Calculated properties

SiBCN (amorphous, 8 at% H, model formula Si₂₈B₂₄N₅₄C₈H₁₀), reaction Si-N + HBr → Si-Br + H-N of one molecule with one Si-N bond, at one representative 1.69 Å Si–N bond, attacked Si coordinated by 3 N and 1 C, leaving N by 1 H and 2 Si at 110° and 123° to that bond; r2SCAN+rVV10 (remark: this method missed its lab check on reaction energies; the glass is a bond-switching model; other bonds change too; this glass's gap and easiest reactions may be those of defects; the molecule splits at another bond first); free energy of reaction (each gas at 1 bar, 25 °C) 4.10 eV; free energy of reaction (each gas at 1 bar, 400 °C) 4.74 eV; free energy of reaction (each gas at 1 bar, 900 °C) 5.57 eV
amorphous Ta2O5, reaction Ta-O + CH3OH → Ta-OCH3 + H-O of one molecule with one Ta-O bond, at one 1.9 Å bond picked for a low transition state, with the attacked Ta bonded to 6 O, and the leaving O to 2 Ta at an angle of 130° to the bond; r2SCAN+rVV10 (remark: this method missed its lab check on reaction energies; a learned potential made the glass; other bonds change too; the search is unsure in glasses with a metal; the attacked bond doesn't fully break); free energy of reaction (each gas at 1 bar, 25 °C) 0.02 eV; free energy of reaction (each gas at 1 bar, 400 °C) 0.77 eV; free energy of reaction (each gas at 1 bar, 900 °C) 1.71 eV
amorphous ZrO₂ network, reaction Zr-O + HBr → Zr-Br + H-O of one molecule with one Zr-O bond, one site chosen for a low-lying TS, d(Zr–O) = 1.94 Å, ∠Zr–O–Zr = 150°, 6 O on the attacked Zr, 2 Zr on the leaving O; r2SCAN+rVV10 (remark: this method missed its lab check on reaction energies; a learned potential made the glass; other bonds change too; the search is unsure in glasses with a metal; the molecule falls apart with no barrier; the attacked bond doesn't fully break); free energy of reaction (each gas at 1 bar, 25 °C) 0.24 eV; free energy of reaction (each gas at 1 bar, 400 °C) 0.86 eV; free energy of reaction (each gas at 1 bar, 900 °C) 1.68 eV
amorphous As₂Se₃ network, reaction As-As + HCl → As-Cl + H-As of one molecule with one As-As bond, representative 2.48 Å As–As bond, attacked As with 2 Se + 1 As neighbours, leaving As with 2 Se + 1 As at 97° and 102° to the bond; r2SCAN+rVV10 (remark: this method missed its lab check on reaction energies; a learned potential made the glass; the attacked bond doesn't fully break); free energy of reaction (each gas at 1 bar, 25 °C) 0.84 eV; free energy of reaction (each gas at 1 bar, 400 °C) 1.41 eV; free energy of reaction (each gas at 1 bar, 900 °C) 2.13 eV
amorphous La₂Si₂O₇ network, reaction Si-O + HF → Si-F + H-O of one molecule with one Si-O bond, attack on the Si of one SiO4 unit, at a 1.64 Å bond selected for a low-lying product, leaving O shared by 1 Si and 2 La at 96° and 108° to that bond; r2SCAN+rVV10 (remark: this method missed its lab check on reaction energies; a learned potential made the glass; other bonds change too; the search is unsure in glasses with a metal); free energy of reaction (each gas at 1 bar, 25 °C) -0.89 eV; free energy of reaction (each gas at 1 bar, 400 °C) -0.34 eV; free energy of reaction (each gas at 1 bar, 900 °C) 0.36 eV
BPSG oxide with atomic ratios B/Si = 3/14 and P/Si = 2/14 (simulation cell Si₂₈B₆P₄O₇₅), reaction P-O + HBr → P-Br + H-O of one molecule with one P-O bond, single representative site, bond length 1.56 Å, bond angle 138° at the leaving O, nearest neighbors 4 O for the attacked P and 1 P and 1 Si for the leaving O; r2SCAN+rVV10 (remark: this method missed its lab check on reaction energies; the glass is a bond-switching model); free energy of reaction (each gas at 1 bar, 25 °C) 1.27 eV; free energy of reaction (each gas at 1 bar, 400 °C) 1.85 eV; free energy of reaction (each gas at 1 bar, 900 °C) 2.58 eV